First-principles data

Within SCAN, InAu2Sb3 (P3m1) is found to have a N(E) within ~0.2 eV of EF of 0.554 states/eV per atom.
CuRuPCl (Pmm2) was studied in PBE+D3(BJ), where its computed band-gap energy equals 0.00 eV.
Within SevenNet-l3i5 (machine-learned potential), AcH2 (Fm-3m) (-1.5% axial strain in the [111] direction) is found to have an E_strain of 0.333 meV/atom and a σ_uniaxial (tensile > 0) of -0.458 GPa.
TaRu (P4/mmm) (started as Cmmm) was studied in TPSS (remark: doubtful: it includes the strain energy of another functional's geometry), where its relative energy E_rel (reference: P4/mmm structure) equals 1.16 meV/atom.
Within DFT-PBE, CrTiCN (R3m) (under biaxial strain of -3% in the (0001) plane) is found to have a N(E) within ~0.2 eV of EF of 0.699 states/eV per atom, an average band velocity magnitude at EF of 2.179 10⁵ m/s and a spin polarization near the Fermi level of 42.40 %.
Ni2Ge (P63/mmc) (+1% biaxial strain in the (0001) plane) was studied in DFT-PBE, where its atomic volume equals 12.1 Å3/atom.
Within rev-vdW-DF2, ScNi6AsP3 (P-6m2) (+2.4% axial strain in the [0001] direction) is found to have a N(E) within ~0.4 eV of EF of 0.549 states/eV per atom, an E_strain of 3.721 meV/atom and a σ_uniaxial (tensile > 0) of 4.205 GPa.
An atomically thin sheet of InBiSb4Se6Te3 was studied in DFT-PBE (remark: doubtful), where its E_vac − E_VBM equals 5.14 eV.
Within PET-OMat-S (machine-learned potential), SnCdGe2P4 (Cm) is found to have a ΔEf of 0.18 eV per atom.
SrAl2HfO6 (R32) was studied in r²SCAN+rVV10, where its ΔEf equals -3.35 eV per atom.
Within PET-OMat-S (machine-learned potential), MgZnSe2 (P3m1) is found to have an atomic volume of 25.3 Å3/atom.
Within DFT-r2SCAN, SrAl2 (Fd-3m) (in the BaAl2 lattice) is found to have an isotropic aggregate VP of 5.059 km s⁻¹ and a Debye temperature (elastic) of 361.4 K.